Calculated properties

compound; symmetry; method; computed band-gap energy [eV]
Lu7CsS11; Cmce, orthorhombic; HSEsol; 2.7